Crystal	Symmetry	Functional	Cd-site V_zz [×10²¹ V/m²]	Quadrupole asymmetry parameter for cadmium	S-site V_zz [×10²¹ V/m²]	Quadrupole asymmetry parameter for sulfur	S NQCC (absolute value) [MHz]	Frequency of the uppermost S NQR line [MHz]
C2H3CdCl2N3S	P21/c, no. 14	r2SCAN+rVV10	-6.14	0.42	17.0	0.66	28.6	15.3